Simulation summary

According to Boltzmann equation in PET-MAD (on a structure that the potential relaxed and DFT didn't), CrVO4-type AlO4P (temperature: 300) has an average κL at room temperature (MLIP, BTE) of 15.80 W m⁻¹ K⁻¹, a κL along the highest-κL direction (BTE, MLIP, 300 K) of 18.80 W m⁻¹ K⁻¹, a MLIP-BTE phonon thermal conductivity at room temperature, minimised over all directions of 10.2 W m⁻¹ K⁻¹, a lattice thermal conductivity anisotropy ratio κ_max/κ_min at room temperature (BTE, machine-learned potential) of 1.84, an orientation-averaged phonon thermal conductivity at room temperature excluding phonon-isotope scattering (BTE with MLIP force constants) of 15.80 W m⁻¹ K⁻¹ and a MLIP-predicted mean relative line width of the phonon modes at room temperature from the Peierls-Boltzmann equation of 1.4 %.
At the Boltzmann equation in PET-MAD, on a structure that the potential relaxed and DFT didn't level, CdCl2P4Si4 (space group P-3m1) (temperature: 300) shows an average κL at room temperature (MLIP, BTE) of 36.58 W m⁻¹ K⁻¹, an orientation-averaged phonon thermal conductivity at room temperature excluding phonon-isotope scattering (BTE with MLIP force constants) of 37.82 W m⁻¹ K⁻¹, a MLIP-predicted mean relative line width of the phonon modes at room temperature from the Peierls-Boltzmann equation of 1.6 %, a proportion of lattice thermal conductivity due to interband phonon tunnelling at room temperature (Boltzmann transport, machine-learned interatomic potential) of 0.0 %, a fractional four-phonon scattering rate Γ4/Γ_tot of heat-carrying phonons at room temperature from the Boltzmann transport equation (BTE) using an ML interatomic potential of 8 % and a phonon MFP at 50% of cumulative κL at room temperature from the Boltzmann transport equation with an MLIP of 142.9 nm.
According to Boltzmann equation in PET-MAD (on a structure that the potential relaxed and DFT didn't), AgCaLuTe3 (space group R3m) (temperature: 300) has an average κL at room temperature (MLIP, BTE) of 1.20 W m⁻¹ K⁻¹, a κL along the highest-κL direction (BTE, MLIP, 300 K) of 1.40 W m⁻¹ K⁻¹, a MLIP-BTE phonon thermal conductivity at room temperature, minimised over all directions of 0.80 W m⁻¹ K⁻¹, a lattice thermal conductivity anisotropy ratio κ_max/κ_min at room temperature (BTE, machine-learned potential) of 1.84, an orientation-averaged phonon thermal conductivity at room temperature excluding phonon-isotope scattering (BTE with MLIP force constants) of 1.20 W m⁻¹ K⁻¹ and a MLIP-predicted mean relative line width of the phonon modes at room temperature from the Peierls-Boltzmann equation of 3.1 %.
At the Boltzmann equation in PET-MAD, on a structure that the potential relaxed and DFT didn't level, AsKZn (space group P63/mmc) (temperature: 300) shows an average κL at room temperature (MLIP, BTE) of 4.62 W m⁻¹ K⁻¹, a κL along the highest-κL direction (BTE, MLIP, 300 K) of 6.15 W m⁻¹ K⁻¹, a MLIP-BTE phonon thermal conductivity at room temperature, minimised over all directions of 1.56 W m⁻¹ K⁻¹, a lattice thermal conductivity anisotropy ratio κ_max/κ_min at room temperature (BTE, machine-learned potential) of 3.93, an orientation-averaged phonon thermal conductivity at room temperature excluding phonon-isotope scattering (BTE with MLIP force constants) of 4.71 W m⁻¹ K⁻¹ and a MLIP-predicted mean relative line width of the phonon modes at room temperature from the Peierls-Boltzmann equation of 1.5 %.